Computed values

## In(SH)Se [Cmc2_1, orthorhombic]
r2SCAN+rVV10 results
unsigned quadrupole coupling constant (QCC) of H: 0.131 MHz
highest pure quadrupole resonance frequency of hydrogen: 0.099 MHz
electric field gradient V_zz at Se: -8.46 ×10²¹ V/m²
η_Q(Se): 0.90
electric field gradient V_zz at S: 10.1 ×10²¹ V/m²
η_Q(S): 0.60

## NdCo2Al8 [Pbam]
r2SCAN meta-GGA results
V/N: 16.0 Å³/atom